First-principles data

When the breakup of surface-bound CH3OH into adsorbed CH3 and OH fragments on the (111) face of rhodium already carrying 9.9 CO per square nanometer (simulation cell of 1.01 nm² in the surface plane) is calculated with rev-vdW-DF2 (remark: the barrier may be too high, as the path starts above the reactants' lowest state), the C-O distance in the transition state (breaking bond) is 2.20 Å, the magnitude of the transition state's imaginary frequency (rigid slab) is 498 cm-1, the net Bader charge on the adsorbate in the transition state is -0.04 e and the zero-point correction to the forward barrier is -0.15 eV.